Within HSE06 on r²SCAN geometries, BAs (F-43m) with Zn on 3.12% of the B sites (1.1×10²¹ cm⁻³) (periodic array of neutral dopants, at the undoped r2SCAN lattice, no spin-orbit coupling) (remark: this method missed its lab check) is found to have an optical effective mass of the holes of 0.365 m_e and a unscreened plasma energy of 2.08 eV.